DFT results

| Crystal | Space group | Case | Method | Remark | Hole mass (harmonic mean over directions) [m_e] |
|---|---|---|---|---|---|
| C3I3N3 | R-3c, No. 167 | - | HSE06+D3 | doubtful | 4.538 |
| LiH3NBr | P21, No. 4 | - | rSCAN | doubtful | 1.844 |
| ordered LaTa0.5Nb0.5O4 | P-1, No. 2 | - | PBEsol | - | 1.875 |
| C4Cl3CoO4Ge | R3, No. 146 | at 1.5 GPa | rev-vdW-DF2 | doubtful | 6.251 |
| KSbF6 (potassium antimony hexafluoride) | Fm-3m, No. 225 | +1% uniaxial strain along [001] | LDA | doubtful | 9.174 |
| Pb4SnSe2Te3 | Imm2, No. 44 | +4.5% biaxial strain in the (010) plane | WC | - | 0.194 |
| C16H22Br6F2As2Sn | P-1 | - | vdW-DF2 | doubtful | 2.703 |
| CBr3F3Si | C2/m | - | r2SCAN+SOC | doubtful | 2.394 |
| PbGe3SSe3 | Cm, No. 8 | - | LMBJ | doubtful | 0.114 |
| CuNCO | P21/m, No. 11 | - | r2SCAN+D3(BJ) | doubtful | 1.566 |
| CaO2 (calcium dioxide) | C2/c, No. 15 | - | HSE06 | doubtful | 2.299 |
| LuBiC3N6 | R3, No. 146 | +2% biaxial strain in the (0001) plane, other dimensions held | r²SCAN | doubtful | 1.680 |
| TlInF6 | R-3 | on the lattice of TlGaF6 | TASK | doubtful | 1.963 |
| AlB2N2P | P3m1 | - | BLYP | - | 0.401 |
| C2H3AgClN | P21/m, No. 11 | - | r2SCAN+D3(BJ) | - | 2.214 |
| CaAg2SnSe4 | I-42m, No. 121 | - | EV93 | - | 0.504 |